Simulation summary

crystal; symmetry; system; theory; result
LaCuTe₂; Pnma; -; r2SCAN; volume 32 Å³/atom
NpCdSn₂; P4/mmm; -; r2SCAN; lead of parallel spins over the best other order -85 meV per magnetic atom
Ga₂Hf₅N₆; P-3m1; -; r2SCAN; volume 13 Å³/atom
BaSnSi3O9; P-6c2; -; DD-r2SCANH with spin-orbit coupling; computed band gap 8.0 eV
LaTeF; P6₃/mmc; -; r2SCAN; "density 6.49 g/cm³; energy above competing phases 9 meV/atom; cohesive energy 5.42 eV/atom"
CaPoO₃; R-3; -; r2SCAN; net moment 0.0 μB/atom
BaScSi; P4/nmm; (001) facet; PBE; surface energy 0.3 J/m2
SrIr₂; Fd-3m; -; PBE; "density 13.50 g/cm³; energy above competing phases -156 meV/atom; cohesive energy 5.68 eV/atom; states at Fermi level 1.25 per eV per atom"